Calculated properties

r²SCAN gives Pd₈P in Cmmm, orthorhombic a density of 10.89 g/cm³, a formation energy with respect to competing phases of 15 meV/atom, a cohesive energy of 4.26 eV per atom and a density of states at the Fermi level of 0.70 per eV per atom.
r²SCAN predicts that Ba3Pt2 in R-3 has a density of 7.86 g/cm³, a formation energy with respect to competing phases of 19 meV/atom, a cohesive energy of 4.26 eV per atom and a density of states at the Fermi level of 0.48 per eV per atom.